Calculations on trigonal HfZrSe3Te (space group P3m1, #156) with rVV10 (remark: without LO-TO splitting) yield a maximum zone-center phonon frequency (no LO-TO splitting) of 238 cm⁻¹.

Calculations on rock-salt NbC (space group Fm-3m) (+0.75% uniaxial strain along [111]) with PET-MAD-S 1.6 (machine-learned potential) (remark: without LO-TO splitting) yield a maximum zone-center phonon frequency (no LO-TO splitting) of 415 cm⁻¹. Experiment gives unstrained NbC (Fm-3m) a zone-centre TO phonon of 17 THz, or 567 cm⁻¹ (zone-centre optical mode, TO and LO not distinguished).